DFT results

IrPd₅Mo₂ (space group Amm2, no. 38) by DFT-r2SCAN -> density 12.87 g/cm³, mean distance to the nearest neighbour 2.684 Å, lattice constant a 4.535 Å, lattice constant b 5.423 Å, lattice constant c 9.614 Å, mean distance from Ir to its 12 nearest neighbours 2.757 Å